NbAlPb$_2$O$_6$ (Amm2) / MACE-MPA-0 (machine-learned potential) / volume 13.0 Å³/atom
GeZnS2 (P4mm), at 6 GPa / rev-vdW-DF2 / average DOS within approximately ±0.2 eV of the Fermi level 0.268 states/eV per atom / average v$_F$ 4.626 10⁵ m/s
Sc4In3YN8 (Pm) / MACE-MPA-0 (machine-learned potential) / E$_{form}$ -1.06 eV per atom
BiInPt$_2$ (Pmn2$_1$) / DFT (PBE) / average DOS within approximately ±0.2 eV of the Fermi level 0.485 states/eV per atom
GaSBr (Pmmn), on the lattice of CrSBr / DFT (PBE) / m$_e$* 0.65 m₀
CsCl-type ruthenium monosilicide (Pm$\bar{3}$m), same cell size and shape as RuAl / MACE-MPA-0 (machine-learned potential) / Hill shear modulus 72.79 GPa / E$_{Hill}$ 192.2 GPa / c$_{11}$ 365.4 GPa / c$_{12}$ 84.74 GPa / c$_{44}$ 45.38 GPa
Sn$_8$Cu$_3$Au$_5$ (C2/m), (001) biaxial strain, ε$_∥$ = +1.5%, ε$_⊥$ = 0 / DFT (PBE) / average DOS within approximately ±0.4 eV of the Fermi level 0.380 states/eV per atom / E$_{strain}$ 5.011 meV per atom / average in-plane stress (σ$_{xx}$ + σ$_{yy}$)/2 (tensile > 0) 2.271 GPa
Mn$_4$Ni$_3$PbO$_{12}$ (R$\bar{3}$) / DFT (r2SCAN) / magnetization M 0.90 μ_B/atom
PbSiGe$_2$ (P3m1), -1.6% (0001) biaxial strain / DFT (PBE) / unit-cell parameter a 4.152 Å / lattice parameter c 21.45 Å / mass density 5.920 g cm⁻³ / avg. NN distance r$_{NN}$ 2.544 Å / d$_{min}$(Ge–first shell) 2.414 Å / distance from Ge to its farthest first-shell neighbor 2.796 Å
FePd4 (R-3m), on the lattice of FeCu4 / PBE+rVV10L / magnetization M 0.69 μ_B/atom
YSc$_4$N$_5$ (R$\bar{3}$m) / DFT (PBEsol) / average DOS within approximately ±0.2 eV of the Fermi level 0.031 states/eV per atom
NiCoGeSi (P4mm) / DFT (PBEsol) / E$_{form}$ -0.38 eV per atom